Calculated properties

DFT-PBEsol predicts that a neutral tantalum vacancy in TaNb₂C₃ (P2/m) (24 atoms per supercell) has a N(E) within ~0.4 eV of EF of 0.315 states/eV per atom.
DFT-PBEsol predicts that CoNiSi₄ (Imma) has a N(E) within ~0.4 eV of EF of 0.202 states/eV per atom.
RPBE gives MgCrPBr (Pmm2) a N(E) within ~0.4 eV of EF of 0.376 states/eV per atom, a DOS spin polarization near EF of 99.83 % and a largest on-site spin moment of 3.335 μB.
rev-vdW-DF2 predicts that a neutral Al vacancy in RuCoAl2 (Fm-3m) (32-atom cell) has a N(E) within ~0.4 eV of EF of 0.847 states/eV per atom.